Simulation summary

We ran DFT-HSE06 on the (Fe_Ga + Sc_Ga) complex in gallium nitride (GaN) (charge +1, spin 2, about C1 symmetry, nucleus: Ga with 4 N at 1.93 to 2.01 Å, 3.15 Å from the atom with the most spin) (remark: the isotropic part lacks core polarization) and found that its gallium-69 hyperfine parameter along the principal axis of weakest coupling is 22.1 MHz, its ⁶⁹Ga A-tensor eigenvalue of intermediate magnitude is 22.3 MHz and its principal value of A(⁶⁹Ga) with the greatest magnitude is 22.6 MHz.